First-principles data

Task: estimate the r2SCAN result for the (11-20) surface of Zr4C3P (space group R-3m) (5.1 Å film).
Answer: ⟨d$_{NN}$⟩ 2.312 angstrom, film thickness (nucleus to nucleus) 4.223 angstrom and smallest interatomic separation 2.206 angstrom

Q: What does r2SCAN give for the (001) surface of Ba2AuO4 (space group I4/mmm) (6.4 Å film)?
A: The ⟨d$_{NN}$⟩ is 2.277 angstrom, the film thickness (nucleus to nucleus) is 4.091 angstrom and the smallest interatomic separation is 2.045 angstrom.

Q: What does r²SCAN+rVV10 give for a sheet of Br$_{6}$Ca$_{2}$Mn (space group C2/m, No. 12) (2L)?
A: The ⟨d$_{NN}$⟩ is 2.779 angstrom, the thickness between the outermost atoms is 9.553 angstrom and the average interlayer spacing is 6.310 angstrom.

Task: estimate the HSE06 result for a (100)-oriented surface of Ba$_{2}$O$_{5}$RbTa (space group Immm, No. 71) (8.1 Å thin film).
Answer: ⟨d$_{NN}$⟩ 2.207 angstrom, film thickness (nucleus to nucleus) 6.644 angstrom and smallest interatomic separation 1.853 angstrom

Task: estimate the HSE06 result for the (110) surface of AlN (space group P42/mnm) (13.1 Å film).
Answer: ⟨d$_{NN}$⟩ 1.824 angstrom, film thickness (nucleus to nucleus) 10.92 angstrom and smallest interatomic separation 1.728 angstrom

Task: estimate the r2SCAN result for a (001)-oriented surface of CuPSe (space group Pnma, No. 62) (10.7 Å thin film).
Answer: ⟨d$_{NN}$⟩ 2.210 angstrom, film thickness (nucleus to nucleus) 9.855 angstrom and smallest interatomic separation 2.159 angstrom

Task: estimate the r2SCAN result for the (110) surface of MgLa2Al (space group P4/mmm) (10.7 Å film).
Answer: ⟨d$_{NN}$⟩ 3.279 angstrom, film thickness (nucleus to nucleus) 8.363 angstrom and smallest interatomic separation 3.179 angstrom

Task: estimate the r2SCAN result for a (0001)-oriented surface of TaZn$_{3}$ (space group P6$_{3}$/mmc, No. 194) (15.5 Å thin film).
Answer: ⟨d$_{NN}$⟩ 2.660 angstrom, film thickness (nucleus to nucleus) 14.09 angstrom and smallest interatomic separation 2.584 angstrom

Task: estimate the PBEsol result for a (100)-oriented surface of CuEuOSe (space group P4/nmm, No. 129) (3.9 Å thin film).
Answer: ⟨d$_{NN}$⟩ 2.263 angstrom, film thickness (nucleus to nucleus) 3.059 angstrom and smallest interatomic separation 2.182 angstrom

Q: What does r2SCAN give for a (110)-oriented surface of Ba$_{5}$GaZn$_{4}$ (space group P4/mmm, No. 123) (11.3 Å thin film)?
A: The ⟨d$_{NN}$⟩ is 3.344 angstrom, the film thickness (nucleus to nucleus) is 8.827 angstrom and the smallest interatomic separation is 3.322 angstrom.

Q: What does r2SCAN give for a (010)-oriented surface of Ba$_{3}$PdSr$_{2}$ (space group Immm, No. 71) (9.3 Å thin film)?
A: The ⟨d$_{NN}$⟩ is 3.518 angstrom, the film thickness (nucleus to nucleus) is 6.552 angstrom and the smallest interatomic separation is 3.066 angstrom.

Q: What does r2SCAN give for a (100)-oriented surface of Pt$_{4}$V (space group I4/m, No. 87) (9.2 Å thin film)?
A: The ⟨d$_{NN}$⟩ is 2.639 angstrom, the film thickness (nucleus to nucleus) is 8.390 angstrom and the smallest interatomic separation is 2.621 angstrom.